Simulation summary

At the HSE06 hybrid DFT level, the barium mercury arsenide Ba2HgAs2 (space group Pmm2, #25) shows a theoretical VBM–CBM gap of 0.36 eV. According to r²SCAN with spin-orbit coupling, Rh6GeBiAs3 (space group P-6m2, #187) has an average spin splitting at the Fermi level (r2SCAN) of 54 meV. At the r2SCAN meta-GGA level, YCl (space group P63/mmc) shows a formation energy from the elements of -1.53 eV per atom. At the r²SCAN+rVV10 level, Cs3PdClF4 (space group Imm2, #44) shows a theoretical VBM–CBM gap of 2.54 eV. According to r2SCAN meta-GGA, BaCdSbCl (space group P4/nmm) has a mass density of 5.52 g/cm^3, an energy above the convex hull of competing phases of 24 meV per atom and a cohesive energy (E_coh) of 3.26 eV per atom. Experimentally, PdO (P42/mmc) has a linear thermal expansion coefficient of 6.7 10⁻⁶/K (tetragonal, along a, 293 to 1023 K). According to PBEsol, quasi-harmonic to first order, tetragonal palladium monoxide (space group P4_2/mmc, #131) has a PBEsol mean coefficient of linear thermal expansion (CLTE) between 300 and 1000 K of 7.4 ppm/°C, a mean linear thermal expansivity at room temperature calculated with the PBEsol functional of 5.9 ppm/°C and a GGA-PBEsol mean Grüneisen coefficient at room temperature of 1.13. According to isotropic Eliashberg theory in PBEsol, ThHg3 (space group P63/mmc) has a superconducting critical temperature T_c from the isotropic Eliashberg equations of 0.2 K. According to r2SCAN meta-GGA, Na3NbO4 (trisodium niobate) (space group C2, #5) has a formation energy from the elements of -2.37 eV per atom. According to r2SCAN meta-GGA, Ti2Ge2SbTe (space group P4/nmm, #129) has a net magnetization of 0.00 μ_B/atom. At the r²SCAN+rVV10 level, intermetallic YAg2Hg (space group Pmmn, #59) shows an atomic volume of 20.5 A^3/atom. At the r²SCAN+rVV10 level, ordered PbI0.5BrCl0.5 (space group Pmn2_1, #31) shows an electron density-of-states effective mass of 1.52 m_e, an electron effective mass in the lightest direction of 0.39 m_e, an effective electron mass m_n* in the direction of largest mass of 0.58 m_e, an energy separation to the next conduction band at the CBM of 0.49 eV, a DOS effective mass m_d* for holes of 1.95 m_e and a minimum eigenvalue of the hole effective-mass tensor of 1.04 m_e. According to r2SCAN meta-GGA, intermetallic NbGa3 (space group I4/mmm, #139) has a rigidity modulus of 98 GPa and an elastic modulus of 238 GPa.